Computed values

Crystal & Space group & Method & Excess of the RPA's formation energy over the functional's [eV per atom] \\
\hline
NiCoSi4 & P4/mmm & derived from our DFT code (r²SCAN) and from the RPA on formation and cohesion (on r²SCAN's orbitals) & 0.094 \\
Al2Nb3TiC2 & P3m1 & derived from ABINIT (r²SCAN) and from the RPA on formation and cohesion (on r²SCAN's orbitals) & 0.006 \\
Al2InP3 & Cc & derived from VASP (r²SCAN) and from the RPA on formation and cohesion (on r²SCAN's orbitals) & -0.022 \\
ruthenium arsenide & Pnma & derived from VASP (r²SCAN) and from the RPA on formation and cohesion (on r²SCAN's orbitals) & 0.00 \\
AlGaCu2Te4 & I-4 & derived from our DFT code (r²SCAN) and from the RPA on formation and cohesion (on r²SCAN's orbitals) & -0.08 \\
InTi2N MAX phase & - & derived from VASP (r²SCAN) and from the RPA on formation and cohesion (on r²SCAN's orbitals) & 0.125 \\
RhYGe2 & Immm & derived from our DFT code (r²SCAN) and from the RPA on formation and cohesion (on r²SCAN's orbitals) & 0.026 \\
Ti3S & I-4 & derived from ABINIT (r²SCAN) and from the RPA on formation and cohesion (on r²SCAN's orbitals) & 0.054 \\